Computed values

Within r2SCAN, an interfacial O-vacancy–NH complex at the amorphous Al2O3/β-Ga2O3(-201) interface (1.1 angstroms inside the Al2O3 (amorphous) from interface 1) (remark: one site in one model; the passivant doesn't stay bonded at the defect; not checked against measurements) is found to have a binding energy of NH at the defect relative to a free NH radical (positive if bound), same charge +1 before and after of 5.45 eV.
an O vacancy with added NH near the a-Al2O3/a-SiO2 interface (1.2 angstroms inside the Al2O3 (amorphous) from interface 1) was studied in r2SCAN (remark: one site in one model; a nearby site is lower; a lower state of another sort isn't counted; includes a wider rearrangement of the stack; a lower structure may be missing; the passivant doesn't stay bonded at the defect; not checked against measurements), where its binding energy of NH at the defect relative to a free NH radical (positive if bound), same charge +2 before and after equals 2.05 eV and its E_bind(NH) (relative to the isolated radical, Fermi energy at the VBM of amorphous Al2O3, positive if exothermic) equals 2.05 eV.